Computed values

crystal & space group & system & method & remark & result \\
\hline
polar orthorhombic (Pca21) ZrO2 & - & (001) film at -1% biaxial strain, uniform polarization reversal with oxygen crossing the cation planes, through Pbcm & r2SCAN+rVV10 & - & transition-state cell volume normalized per cation site 32.78 Å³; calculated energy band gap (at the transition state) 4.5 eV \\
rearranged OH-terminated amorphous SiO$_{2}$ with 4.1 OH/nm² replaced by F & - & removal of one surface atom as SiF4(g), surface area of 1.45 nm² per cell & rev-vdW-DF2//r2SCAN+rVV10 & not checked against measurements; a rebuilt layer, which a real surface needn't reach; an upper bound; one patch of a glass that a learned potential made & E$_{rem}$, lowest value among the sites found, any ligands sourced from the surface 7.97 eV \\
Si(100)-(2×1), with one Cl on each dimer atom, after replacing 3.4 Cl per nm² by F & - & 1.18 nm² cell & r2SCAN+rVV10 & from a provisional projection & mean ICOHP of the intact Si–Si back bonds before modification, for surface Si bonded to 1 F of the added atoms -5.29 eV; mean ICOHP per intact Si–Si back bond in the modified surface, surface Si carrying 1 added F -5.43 eV \\
aqueous cleavage of the Ge-Ge bond of GeH3-GeH3 (a cluster model of germanium) by F⁻ & - & 3 extra explicit H2O, [etchant] = 1 M, direct route, no adduct & ωB97M-V/SMD//B3LYP-D4 & this method missed its lab check; ωB97M-V's barriers for Ge and SiGe are far above those from measured etch rates & activation free energy at 25 °C (largest rise from the reactants or any earlier minimum) 151.6 kJ/mol; log10(k$_{Eyring}$/s⁻¹) per bond at 25 °C with 1 mol/L etchant -13.8; log10 k$_{Eyring}$ (second order, per bond, k in L mol⁻¹ s⁻¹, dilute limit, 25 °C) -13.8 \\
amorphous Al2O3 with 7.2 OH per nm² & - & C atom (bonded to 3 H and C; one of 3 alike) of intact adsorbed tBuCOOH, coverage 0.90 per nm² & r2SCAN on r2SCAN+rVV10 geometries & one small patch, and a learned potential made the glass; the surface is metastable, as it has a lower form & ground-state q$_{Bader}$(C) 0.02 e; Q$_{Bader}$ of C (final state, incl. core-hole charge) -1.10 e; Bader electron gain ΔN of the adsorbate in response to core ionization (overestimates the transferred charge) 0.07; range (max − min) of C 1s shifts over like atoms in the initial-state approximation 0.36 eV \\
C$_{2}$H$_{2}$/W(110), clean surface & - & associative (non-dissociative) adsorption at 0.88 nm⁻² & vdW-DF2 & the same calculation in r2SCAN+rVV10 missed its lab check & binding energy to the surface (negative if bound) -3.25 eV \\
the gas-phase dissociation ZnMe2(SMe2)⁺ → ZnMe2⁺ + Me2S & - & - & ωB97M-V//ωB97X-D3(BJ) & not checked against measurements & dissociation energy (T = 0 K) 1.49 eV \\
a free-standing (110) film of 8 cation layers cut from monoclinic (P21/c) HfO2 & - & at -3% biaxial strain, bare & PBEsol on r2SCAN+rVV10 geometries & not checked against measurements & surface formation energy (mean of both faces, relative to the equally strained crystal) 1.7 J/m2; E − E$_{bulk}$(monoclinic P21/c, unstrained) 542.3 meV per cation; E$_{rel}$ of the parent bulk at equal strain (ref. unstrained bulk m-phase, P21/c) 74.8 meV per cation; unsigned vacuum potential jump ΔV$_{vac}$ between opposite faces 0.00 eV \\
Ta2AlC & P63/mmc & Cu migration by the vacancy mechanism, on Al's site, paired with a vacancy of Al & RPBE on r2SCAN geometries & the same calculation in r2SCAN missed its lab check; diffusion in real samples may be far faster & activation energy of diffusion with equilibrium vacancies, referenced to bulk Al 3.48 eV \\
MoO$_{2}$Cl$_{2}$* + SiH$_{3}$* → MoO$_{2}$Cl* + SiH$_{3}$Cl* on tetragonal MoSi$_{2}$(112) (Si termination) & - & - & harmonic transition-state theory on r2SCAN+rVV10//rev-vdW-DF2 & the same calculation in rev-vdW-DF2 missed its lab check on barriers; the surface itself rearranges; only an estimate, as no saddle converged & log₁₀(k_−1/s⁻¹), reverse step, per site with θ = 1 for each reacting adsorbate, T = 300 °C -18.0 \\
β-Si3N4(0001) with 6.0 OH and 6.0 NH per nm², carrying the product of Ru(dmbd)(CO)3 → Ru(dmbd)(CO)2* + CO & - & H2 adsorbed, 1.50 nm² cell & transition-state theory on rev-vdW-DF2//r2SCAN+rVV10 & not checked against measurements; the slab has a lower form & decadic logarithm of the molecular desorption rate constant in s⁻¹ at 150 °C 12.9; decadic logarithm of the molecular desorption rate constant in s⁻¹ at 250 °C 12.8; decadic logarithm of the molecular desorption rate constant in s⁻¹ at 350 °C 12.8; decadic logarithm of the molecular desorption rate constant in s⁻¹ at 450 °C 12.8 \\
the reaction HCl* → Cl* + H* on Al/Ni-terminated NiAl(110) precovered with 8.5 O per nm² & - & 0.94 nm² cell & RPBE//rev-vdW-DF2 & not checked against measurements; the surface itself rearranges; the layer rearranges into a higher form than its reference, and a lower one may exist & reaction energy with each species adsorbed separately -0.33 eV \\
CH$_{2}$NH* → CH$_{2}$* + NH* step on the ScSi(010) slab with Sc and Si in its terminating layer (bulk axis order c < a < b) & - & - & optB88-vdW//rev-vdW-DF2 & the same calculation in rev-vdW-DF2 missed its lab check; the program warned about an electronic state & activation barrier relative to the adsorbed reactant 1.45 eV; E$_{TS}$ − E(gas-phase reactant) -0.35 eV \\
Si-terminated IrSi(011) surface with one Si atom at 1.5 Å depth replaced by S & - & b < a < c setting, S relaxes off-site & RPBE on rescaled rev-vdW-DF2 geometries & the same calculation in rev-vdW-DF2 missed its lab check on pure metals; reference state: a whole plane shifted sideways, so it may depend on the slab's size & segregation energy ΔE$_{seg}$ referenced to a like site 4.5 Å beneath the surface (negative values favour this site) -0.47 eV \\
one Au atom on free-standing monolayer 1H-WSe2 with one W vacancy & - & - & rev-vdW-DF2 on r2SCAN+rVV10 geometries & not checked against measurements; from below, a trap on the path costs more to leave; leaving the opening costs more; this method shows no barrier at that structure & activation energy for passing through the sheet from above, starting from the landing site -0.03 eV; E$_{a}$ for penetration of the sheet from below, from the landing site -0.03 eV \\
non-crystalline In–Ga–Zn oxide with [In]:[Ga]:[Zn] = 2:2:1 & - & O atom (bonded to 2 In and 1 Ga; 3.22 Å from the defect) at interstitial H (charge -1; as a hydroxyl; nearest metals Ga at 2.3 Å, In at 2.7 Å, Ga at 2.9 Å, In at 2.9 Å and Ga at 2.9 Å) & LAK on r2SCAN geometries & such values missed their lab check; a learned potential made the glass; metals trap two of the electrons, and in HSE06 such forms are almost never as stable as charge +1 & electric quadrupole coupling constant C_Q of the O-17 nucleus -2.45 MHz \\
Cu & Fm$\bar{3}$m & manganese impurity atom on the (100) facet, (9 $\bar{1}$ 1) vicinal without reconstruction, Mn adatoms on 11.4 Å wide terraces separated by steps running along [011], Mn–Mn spacing 7.6 Å parallel to the steps & r2SCAN+rVV10 on rescaled PBEsol geometries & - & magnetic moment on the Mn atom 4.4 μ_B \\
CuAu-ordered GaAlAs$_{2}$ & - & interstitial gold atom (Au$_{i}$), ordered phase of the alloy & r2SCAN with HSE06 band edges & a lower state may be missing & highest stable charge state 1 e; lowest value of q among the stable charge states -1 e \\
GaN & - & calcium-vacancy pair (Ca$_{Ga}$–V$_{N}$), N↑ − N↓ equivalent to 1 μB at q = +1 and 0 μB at q = 0 & DD-r2SCAN & from an extrapolated curve; such barriers missed their lab check, and real ones can be far lower & ΔE$_{b}$ for hole capture, q = 0 (classical, from potential energy curves along the configuration coordinate) 0.04 eV \\
penetration of atomic oxygen into the aluminum-terminated (110) surface of Al$_{3}$Ti & - & weakest-bound atom of a 10.0 atoms/nm² O adlayer (7 per supercell), from its preferred adsorption site to its preferred subsurface site in the top 2.15 Å, others still adsorbed & rev-vdW-DF2 & not checked against measurements; the layer reconstructs the surface, and other reconstructions may be lower; metastable, as a structure with one of the layer's atoms under the surface lies lower; rough, as the saddle is mainly a motion of other atoms & change in the energy barrier on including zero-point energy -0.03 eV; ν$_{0}$(300 °C) 7.1e+12 s⁻¹ \\
the reaction CO2* → CO* + O* on Ru(0001) precovered with 9.8 CO per nm² & - & 1.02 nm² cell & optB88-vdW//rev-vdW-DF2 & the same calculation in rev-vdW-DF2 missed its lab check on clean surfaces' barriers; the barrier may be too high, as the path starts above the reactants' lowest state & activation barrier relative to the adsorbed reactant 0.80 eV; reverse barrier referenced to the products adsorbed separately 1.36 eV \\
the Σ73 (11 -3 4)[11-2] symmetric tilt grain boundary in bcc Ta & - & - & PBEsol & the same calculation in r2SCAN missed its lab check; a lower structure may exist; may depend on the cell's size & E$_{GB}$ 1.407 J/m2 \\
4H-SiC & P6$_{3}$mc & iron replacing silicon (Fe$_{Si}$), 4H polytype, charge -1, spin 5/2, on the hexagonal site of Si, about C3v symmetry, nucleus: Si with 4 C at 1.85 to 1.89 Å, 3.09 Å from the atom with the most spin, mean of 3 alike & HSE06 & the isotropic part lacks core polarization & smallest-magnitude principal value of the ²⁹Si hyperfine tensor -3.42 MHz; middle principal silicon-29 HFC value by magnitude -3.70 MHz; ²⁹Si HF tensor principal value A$_{ii}$ (largest in magnitude) -5.35 MHz \\
O-deficient, Dy-doped monoclinic ZrO$_{2}$ (P21/c), 12.5% of cation sites holding Dy and 3.12% of O sites empty for charge neutrality & - & relaxed lattice parameters and positions (zero stress), one Zr$_{28}$Dy$_{4}$O$_{62}$ SQS, no configurational averaging & r2SCAN & - & mean static relative permittivity at constant strain 19.9; minimum principal value of the static relative permittivity tensor at fixed strain 17.1; middle eigenvalue of the static dielectric tensor at fixed strain 20.4; ε$_{max}$^S (static, largest principal value) 22.1 \\